Computed values

Task: estimate the harmonic transition-state theory on rev-vdW-DF2 result for the reaction HCOOH* → HCOO* + H* on Ir(111) precovered with 2.5 Me-amd per nm² (1.61 nm² cell, Me-amd: N,N'-dimethylacetamidinate) (remark: this method missed its lab check on clean surfaces' barriers; the barrier may be too high, as the path starts above the reactants' lowest state).
Answer: log10(k1/s⁻¹), forward step, T = 200 °C 8.6, log10(k1/s⁻¹), forward step, T = 300 °C 9.1, log10(k1/s⁻¹), forward step, T = 400 °C 9.4 and log₁₀(k_−1/s⁻¹), reverse step, per site with θ = 1 for each reacting adsorbate, T = 300 °C 6.3

Q: What does harmonic transition-state theory on RPBE//rev-vdW-DF2 give for the step NH3* + Cl* → NH2* + HCl* on Mo(321) with a preadsorbed Cl coverage of 7.2 nm⁻² (slab cell with a surface area of 1.11 nm²) (remark: the barrier may be too high, as the path starts above the reactants' lowest state; the layer rearranges into a higher form than its reference, and a lower one may exist)?
A: The log10 k_fwd (s⁻¹ per site, unit coverages) at 200 °C is -9.3, the log10 k_fwd (s⁻¹ per site, unit coverages) at 300 °C is -5.5, the log10 k_fwd (s⁻¹ per site, unit coverages) at 400 °C is -2.8 and the log₁₀(k_−1/s⁻¹), reverse step, per site with θ = 1 for each reacting adsorbate, T = 300 °C is 2.0.